Computed values

* Cu2GaBS4 (I-4), +4.5% uniaxial strain along [100], other dimensions held: DFT-HSE06 mean NN distance 2.104 Å, shortest Ga–neighbor distance in the first coordination shell 2.311 Å, maximum first-shell bond length around gallium 2.317 Å
* Ta8Al (I4/mmm), +1% biaxial strain in the (001) plane, other dimensions held: DFT-r2SCAN (remark: without LO-TO splitting) top zone-centre optical mode 296 cm-1
* I<sub>2</sub>Lu<sub>2</sub>Pb (R-3m, no. 166), -0.75% biaxial strain in the (0001) plane: r2SCAN+D3(BJ) a-axis length 4.282 Å, c-axis length 31.63 Å, ρ 8.043 g/cc, mean NN distance 3.031 Å, shortest Pb–neighbor distance in the first coordination shell 2.972 Å, maximum first-shell bond length around lead 2.972 Å
* AuKS<sub>2</sub> (P4/mbm, no. 127): DFT-r2SCAN electron effective mass m* 0.68 mₑ
* InTe (R3m, no. 160), -4.5% biaxial strain in the (0001) plane, other dimensions held: PET-MAD-S 1.6+D3(BJ) (machine-learned potential) frequency of the lowest Γ-point optical mode (negative values denote imaginary frequencies) 34.32 cm-1
* As<sub>2</sub>BiPS<sub>6</sub> (Pm, no. 6): r2SCAN+D3(BJ) electron effective mass m* 0.33 mₑ
* BiIn<sub>2</sub>LaS<sub>3</sub>Te (Pm, no. 6): DFT-r2SCAN average distance between Te and its 6 nearest neighbours 3.290 Å, average distance between S and its 6 nearest neighbours 3.094 Å
* Hf2NbSe2Te4 (P3m1): r2SCAN+rVV10 (remark: without LO-TO splitting) top zone-centre optical mode 250 cm-1
* LaNi<sub>2</sub>Si (R-3m, no. 166): DFT-HSE06 (remark: doubtful: the average over energy may be far from the value at the Fermi level itself, and can even change the other way) DOS within ~0.2 eV of E<sub>F</sub> 0.451 states/eV per atom
* Au<sub>4</sub>H<sub>4</sub>S<sub>3</sub>Se (Cm, no. 8), -0.8% biaxial strain in the (100) plane: r2SCAN+D3(BJ) frequency of the lowest Γ-point optical mode (negative values denote imaginary frequencies) 35.02 cm-1
* YHBr2 (P63/mmc): MN15-L electron effective mass m* 0.98 mₑ
* Hf<sub>3</sub>Si<sub>2</sub> (P4/mbm, no. 127), -0.5% biaxial strain in the (001) plane: HSE12s+SOC DOS within ~0.2 eV of E<sub>F</sub> 0.501 states/eV per atom
* Ni<sub>2</sub>Si<sub>2</sub>Zr (I4/mmm, no. 139), +1.2% biaxial strain in the (001) plane: DFT-r2SCAN frequency of the lowest Γ-point optical mode (negative values denote imaginary frequencies) 161.2 cm-1
* C<sub>4</sub>TaWZr<sub>2</sub> (Pmm2, no. 25): DFT-PBEsol calculated band gap E<sub>g</sub> 0.00 eV
* CaNi3In2 (P6/mmm): DFT-PBEsol ρλ figure of merit for basal-plane transport 32.04 10⁻¹⁶ Ω m², ρλ product along [001] 7.558 10⁻¹⁶ Ω m², ν (Hill average) 0.268, polycrystalline longitudinal sound velocity 4.940 km/s, isotropic aggregate V<sub>S</sub> 2.780 km/s, Θ<sub>D</sub> (elastic) 356.5 K
* TiSSe (P63mc): HSE06+D3(BJ) (remark: doubtful) calculated minimum direct band gap 0.706 eV
* SZr<sub>2</sub> (P6<sub>3</sub>/mmc, no. 194), -1.5% uniaxial strain along [0001]: DFT-PBEsol (remark: without LO-TO splitting) top zone-centre optical mode 338 cm-1
* ordered PdIn<sub>0.5</sub>Ga<sub>0.5</sub> (P4/mmm, no. 123): DFT-r2SCAN intrinsic resistivity at 300 K 16.5 μΩ-cm
* Ag<sub>3</sub>AlGa<sub>2</sub>O<sub>6</sub> (C2/m, no. 12): HISS calculated minimum direct band gap 3.347 eV
* HfTiVN3 (P3m1), -1.6% biaxial strain in the (0001) plane: DFT-r2SCAN frequency of the lowest Γ-point optical mode (negative values denote imaginary frequencies) 139.5 cm-1
* InOSc<sub>2</sub>Ti (P4/mmm, no. 123), on the lattice of Sc2TiAlO: LDA+U+SOC DOS within ~0.2 eV of E<sub>F</sub> 0.619 states/eV per atom, maximum site-projected spin moment 0.698 μ_B, maximum on-site orbital magnetic moment (absolute value) 0.031 μ_B
* Ru<sub>2</sub>Ti<sub>3</sub>W (P4/mmm, no. 123): DFT-r2SCAN ρ 9.836 g/cc, mean NN distance 2.674 Å, a-axis length 3.080 Å, c-axis length 9.427 Å, mean distance between the ruthenium site and the 14 closest atoms 2.848 Å
* Mo<sub>2</sub>O<sub>8</sub>W (P-3m1, no. 164), +3% biaxial strain in the (0001) plane, other dimensions held: BEEF-vdW DOS within ~0.4 eV of E<sub>F</sub> 0.314 states/eV per atom
* Ga5AlN6 (Cmmm), +1% biaxial strain in the (001) plane: MS-B86bl calculated band gap E<sub>g</sub> 0.79 eV
* Gd<sub>3</sub>InNa<sub>2</sub>S<sub>6</sub> (C2/m, no. 12): DFT-r2SCAN frequency of the lowest Γ-point optical mode (negative values denote imaginary frequencies) 65.40 cm-1
* ordered In<sub>0.75</sub>Al<sub>0.25</sub>P (I-42m, no. 121), -2.4% biaxial strain in the (100) plane, other dimensions held: DFT-PBEsol strain energy per atom 14.48 meV/atom, average in-plane normal stress (+ tensile, − compressive) -4.239 GPa
* CdHg<sub>2</sub>S<sub>5</sub>Zn<sub>2</sub> (I-4m2, no. 119): DFT (LDA) (remark: doubtful: it includes the strain energy of another functional's geometry) formation energy from the elements -0.55 eV/atom
* CaMgN<sub>2</sub>Rh<sub>2</sub> (P4/mmm, no. 123): MS-PBEl DOS within ~0.4 eV of E<sub>F</sub> 0.478 states/eV per atom
* K2AuH5 (I4mm): PBEsol+D3 Θ<sub>D</sub> (elastic) 196.9 K
* WCo3Al2 (P4/mmm), -1.5% biaxial strain in the (001) plane: DFT-PBEsol frequency of the lowest Γ-point optical mode (negative values denote imaginary frequencies) 126.3 cm-1
* W2RhC (P63/mmc): PBEsol+DMFT max. long-lived d moment (PM state) 0.098 μ_B, largest instantaneous d-shell magnetic moment 1.281 μ_B, QP mass enhancement 1.081
* CdSSe<sub>2</sub>Zn<sub>2</sub> (Cc, no. 9): DFT-PBEsol calculated band gap E<sub>g</sub> 1.12 eV